- SnC₂O₆ (C222, No. 21): RPBE formation energy -0.69 eV per atom
- Sn₂SiGeO₈ (Pmmm, No. 47): GGA-PBE (remark: doubtful: it includes the strain energy of another functional's geometry) formation energy -1.55 eV per atom
- Pd₄Ag₅Sn₃ intermetallic (P3m1, No. 156): MACE-MPA-0 (machine-learned potential) formation energy -0.22 eV per atom
- Pb₄TeSeS₂ (Fmm2, No. 42): GGA-PBE (remark: doubtful: it includes the strain energy of another functional's geometry) formation energy -0.32 eV per atom
- Ga₃PAs₂ (P3m1, No. 156): r²SCAN formation energy -0.47 eV per atom
- LaPd₅ intermetallic (P6/mmm, No. 191): GGA-PBE (remark: doubtful: it includes the strain energy of another functional's geometry) formation energy -0.53 eV per atom
- Sn4S3Se5 (Cm): PBEsol+D3 (remark: doubtful: it includes the strain energy of another functional's geometry) formation energy -0.41 eV per atom
- HfPd₅ intermetallic (F-43m, No. 216): PW91 (remark: doubtful: it includes the strain energy of another functional's geometry) formation energy -0.40 eV per atom
- SnWO5 (Amm2): r²SCAN (remark: doubtful: it includes the strain energy of another functional's geometry) formation energy -1.95 eV per atom
- CoPtNiAl₃ intermetallic (Amm2, No. 38): r²SCAN formation energy -0.76 eV per atom
- FePtMnNi intermetallic (Pmmm, No. 47): r²SCAN (remark: doubtful: it includes the strain energy of another functional's geometry) formation energy -0.31 eV per atom
- V₉CrO₁₅F₅ (Amm2, No. 38): PBE+U formation energy -2.63 eV per atom
- Cu₂ZnO₃ (copper zinc oxide) (Immm, No. 71): GGA-PBE formation energy -0.69 eV per atom
- Zr5AuSn3 (P63/mcm): r2SCAN+rVV10 (remark: doubtful: it includes the strain energy of another functional's geometry) formation energy -0.69 eV per atom
- Si₃GeO₈ (C2, No. 5): AM05 (remark: doubtful: it includes the strain energy of another functional's geometry) formation energy -2.49 eV per atom
- MoPtNi (Imm2): RPBE formation energy -0.24 eV per atom